Simulation summary

orthorhombic Sn2HfTiO6 [No. 38]
functional: LAK
direction-averaged hole mass m_h (harmonic mean): 0.554 m_e

tetragonal SnSi9 [No. 119], uniaxially strained by -0.5% along [001]
functional: PBEsol
cell volume per atom: 21.3 Å3/atom

double perovskite Ba2CaOsO6
functional: revPBE
DOS within ~0.2 eV of E_F: 0.468 states/eV per atom
spin polarization around the Fermi energy: 90.05 %
highest spin moment of any atom: 1.028 μB

HgMg2Se3 [P-3m1]
functional: PBE
ρ: 6.046 g cm⁻³
average nearest-neighbor distance: 2.790 Å
lattice parameter a: 3.976 Å
unit-cell parameter c: 9.751 Å
average Hg-site bond length (6 nearest neighbors): 2.893 Å

orthorhombic BaCo2O3 [No. 65]
functional: PBE+U
lattice parameter a: 4.287 Å
lattice parameter b: 11.24 Å
unit-cell parameter c: 3.962 Å

rhombohedral LuTlPI [No. 160]
functional: PBE+D3(BJ)
direction-averaged hole mass m_h (harmonic mean): 0.456 m_e
isotropic shear modulus μ (Hill approximation): 15.05 GPa
Hill-averaged Young's modulus: 37.61 GPa
second-order elastic constant C11: 68.77 GPa
second-order elastic constant C12: 16.89 GPa

orthorhombic K2Se3 (dipotassium triselenide) [No. 36], -3% biaxial strain parallel to (010), zero out-of-plane strain
functional: PBE
computed min. direct gap: 0.840 eV

rhombohedral CoMn [No. 166], [11-20], [0001] shear strain component = +1.2%
functional: PBEsol
average nearest-neighbor distance: 2.413 Å
shortest Co–neighbor distance in the first coordination shell: 2.413 Å
first-shell Co bond distance (max.): 2.444 Å